First-principles data

* Ca3YSc3Te8 [R-3m]: r2SCAN+rVV10 plasma frequency 2.71 eV, rms Fermi velocity 4.70 ×10⁵ m/s, resistivity times mean free path 32.9 ×10⁻¹⁶ Ω m², lowest plasma frequency 2.29 eV, highest plasma frequency 2.90 eV, resistivity times mean free path along best axis 29.7 ×10⁻¹⁶ Ω m²
* Ca2Pd5Cu2Ge [P4/mbm]: DFT (r2SCAN) electrons per atom (filled shells, Pd 4d) 9.5, band centre from the Fermi level (filled shells, Pd 4d) -2.87 eV, electrons per atom (filled shells, Cu 3d) 9.8, band centre from the Fermi level (filled shells, Cu 3d) -2.69 eV, electrons per atom (filled shells, Ge 4s) 1.5, band centre from the Fermi level (filled shells, Ge 4s) -8.59 eV
* La2ZnSnSe5 [Cmc21]: r2SCAN+rVV10 energy above hull 58 meV/atom, cohesive energy 4.55 eV/atom, density 6.16 g/cm³, formation energy with spin-orbit coupling -1.538 eV/atom
* Ba6RhAu2 [Pnnm]: DFT (r2SCAN) resistivity times mean free path along worst axis 65.5 ×10⁻¹⁶ Ω m²
* V2CuAl [P21/m, No. 11]: DFT (r2SCAN) colour CIELAB (L*) 79, colour CIELAB (a*) -1, colour CIELAB (b*) -2, colour CIELAB (C*) 2
* CsK2PbCl5 [Immm, No. 71]: r2SCAN+rVV10 quadrupole coupling size (K) 2.07 MHz, highest NQR line (K) 1.08 MHz, field gradient Vzz (Pb) 4.64 ×10²¹ V/m², field gradient's asymmetry (Pb) 0.14
* (NH4)2PO3F [Pna21, No. 33]: r2SCAN+rVV10 mean Bader charge (N) -1.23 e, mean Bader charge (H) 0.51 e, mean Bader charge (P) 3.86 e, mean Bader charge (O) -1.55 e, mean Bader charge (F) -0.85 e
* BaIr2Zn3 [Cmcm]: DFT (r2SCAN) states at the Fermi level 0.55 per eV per atom
* Ti6Ni5Pd [C2/m, No. 12]: DFT (r2SCAN) plasma frequency 3.01 eV, rms Fermi velocity 2.61 ×10⁵ m/s, resistivity times mean free path 15.2 ×10⁻¹⁶ Ω m², lowest plasma frequency 1.98 eV, highest plasma frequency 3.98 eV, resistivity times mean free path along best axis 9.23 ×10⁻¹⁶ Ω m²
* Ag6Zn2Al3 [R-3m, No. 166]: DFT (r2SCAN) interband ε2 (3 eV) 6.1, interband ε2 (5 eV) 3.1
* TiRh2Pt [P4/mmm, No. 123]: DFT (r2SCAN) states at the Fermi level per eV per atom of its element (Ti 3d) 0.30, states at the Fermi level per eV per atom of its element (Rh 4d) 0.58, states at the Fermi level per eV per atom of its element (Pt 5d) 0.34
* PtCu5Au2 [I4/mmm, No. 139]: DFT (r2SCAN) formation energy -0.09 eV per atom